C10H8O4 (C2/c) by r²SCAN+rVV10 → electrons per atom (filled shells, C 2p) 2.6, band centre from the valence band top (filled shells, C 2p) -4.14 eV, electrons per atom (filled shells, H 1s) 0.6, band centre from the valence band top (filled shells, H 1s) -5.99 eV, electrons per atom (filled shells, O 2p) 4.6, band centre from the valence band top (filled shells, O 2p) -3.67 eV
ZrCu2As2 (P-3m1) by DFT (r2SCAN) → reflectance (450 nm) 49 %, reflectance (550 nm) 47 %, reflectance (633 nm) 44 %, reflectance (650 nm) 44 %
InAlTe3 (P2_1/c) by hybrid DFT (HSE06) → calculated band gap 1.3 eV
Yb6NpO12 (R-3) by DFT (r2SCAN) → net magnetic moment 0.4 μB/atom
Cs4Pu3O10 (Amm2) by r²SCAN shifted to the HSE06 gap → refractive index at long wavelengths 2.19, electronic permittivity 4.78, refractive index at 589 nm 2.42, birefringence at long wavelengths 0.079, birefringence at 589 nm 0.186, onset of direct absorption at 1 per μm 2.19 eV
RaTiSi3O9 (P-6c2) by DFT (r2SCAN) → volume 14 Å³/atom
Na3La2CeTe6 (C2/m) by r²SCAN+rVV10 → electrons per atom (filled shells, Te 5s) 1.7, band centre from the valence band top (filled shells, Te 5s) -10.50 eV, electrons per atom (filled shells, Te 5p) 4.7, band centre from the valence band top (filled shells, Te 5p) -2.09 eV
ErBiW2O9 (Pnma) by DFT (r2SCAN) → electrons per atom (filled shells, Er 5d) 1.1, band centre from the valence band top (filled shells, Er 5d) -3.52 eV, electrons per atom (filled shells, Bi 6s) 1.8, band centre from the valence band top (filled shells, Bi 6s) -7.91 eV, electrons per atom (filled shells, Bi 6p) 1.3, band centre from the valence band top (filled shells, Bi 6p) -3.12 eV
ordered Mg0.2Zn0.8Ag (P4/mmm) by DFT (r2SCAN) → interband ε2 (3 eV) 11, interband ε2 (5 eV) 2.8
PuCoBC (P4/nmm) by DFT (r2SCAN) → mean interband ε2 from 800 to 2500 nm 34
LaAgGa (C2/m) by DFT (r2SCAN) → reflectance (450 nm) 48 %, reflectance (550 nm) 55 %, reflectance (633 nm) 56 %, reflectance (650 nm) 55 %
K4Cu3F10 (I4/mmm) by r²SCAN+U → volume 14 Å³/atom
CaMg4Sn3 (P4/mmm) by DFT (r2SCAN) → quadrupole coupling size (Mg) 0.517 MHz, highest NQR line (Mg) 0.152 MHz
YMn2P2 (I4/mmm) by DFT (r2SCAN) → mean Bader basin volume (Y) 15.3 Å³, mean Bader basin volume (Mn) 11.6 Å³, mean Bader basin volume (P) 21.0 Å³
TiPdCuSn (F-43m) by DFT (r2SCAN) → states at Fermi level with spin-orbit coupling 0.48 per eV per atom
Ca2NiRhZn (Imm2) by DFT (r2SCAN) → interband ε2 (3 eV) 12, interband ε2 (5 eV) 3.7